Al–CH3 bond cleavage in adsorbed Al(CH3) to give adsorbed fragments on Mo(110); harmonic transition-state theory on optB88-vdW//rev-vdW-DF2 (remark: the same calculation in rev-vdW-DF2 missed its lab check on barriers; the saddle is mainly another motion than the bond's breaking); log10 of the forward rate constant in s⁻¹ (200 °C) 3.9; log10 of the forward rate constant in s⁻¹ (300 °C) 5.2; log10 of the forward rate constant in s⁻¹ (400 °C) 6.1; log10 of the backward rate constant in s⁻¹ (300 °C, per site at unit coverages) 6.4
dissociation of adsorbed RhF5 into adsorbed RhF4 and F on Rh(111); harmonic transition-state theory on RPBE//rev-vdW-DF2; log10 of the forward rate constant in s⁻¹ (200 °C) 9.0; log10 of the forward rate constant in s⁻¹ (300 °C) 9.8; log10 of the forward rate constant in s⁻¹ (400 °C) 10.4; log10 of the backward rate constant in s⁻¹ (300 °C, per site at unit coverages) 4.4
dissociation of adsorbed SiOH into adsorbed OH and Si on Ru(0001); harmonic transition-state theory on RPBE//rev-vdW-DF2; log10 of the forward rate constant in s⁻¹ (200 °C) -5.7; log10 of the forward rate constant in s⁻¹ (300 °C) -2.7; log10 of the forward rate constant in s⁻¹ (400 °C) -0.6; log10 of the backward rate constant in s⁻¹ (300 °C, per site at unit coverages) 8.3
surface dissociation step CH4* + * → CH3* + H* on Co/Si-terminated CoSi2(110); harmonic transition-state theory on rev-vdW-DF2 (remark: this method missed its lab check on barriers); log10 of the forward rate constant in s⁻¹ (200 °C) 1.2; log10 of the forward rate constant in s⁻¹ (300 °C) 2.8; log10 of the forward rate constant in s⁻¹ (400 °C) 3.9; log10 of the backward rate constant in s⁻¹ (300 °C, per site at unit coverages) 5.6; log10 of the reaction probability per collision from the gas (300 °C) -8.6
reaction AlH(CH3)2* + RuF5* → AlH(CH3)2F* + RuF4* on the Al-terminated RuAl(100) surface; harmonic transition-state theory on RPBE//rev-vdW-DF2; log10 of the forward rate constant in s⁻¹ (200 °C, per site at unit coverages) 7.0; log10 of the forward rate constant in s⁻¹ (300 °C, per site at unit coverages) 8.2; log10 of the forward rate constant in s⁻¹ (400 °C, per site at unit coverages) 9.0; log10 of the backward rate constant in s⁻¹ (300 °C, per site at unit coverages) -8.5
splitting of CCHCHCHCHC* into CHCHCHC* and CHC* on the C54-TiSi2(111) surface with silicon as the outermost layer; harmonic transition-state theory on optB88-vdW//rev-vdW-DF2 (remark: the same calculation in rev-vdW-DF2 missed its lab check on barriers; the barrier may be far too high, as the path may not begin at the reactant's lowest pose); log10 of the forward rate constant in s⁻¹ (200 °C) 1.6; log10 of the forward rate constant in s⁻¹ (300 °C) 3.6; log10 of the forward rate constant in s⁻¹ (400 °C) 5.0
surface reaction CHCNCH_ads → CHNC_ads + CH_ads over Ir(111); harmonic transition-state theory on r²SCAN+rVV10//rev-vdW-DF2 (remark: the same calculation in rev-vdW-DF2 missed its lab check on barriers); log10 of the forward rate constant in s⁻¹ (200 °C) 0.8; log10 of the forward rate constant in s⁻¹ (300 °C) 2.9; log10 of the forward rate constant in s⁻¹ (400 °C) 4.5; log10 of the backward rate constant in s⁻¹ (300 °C, per site at unit coverages) 1.8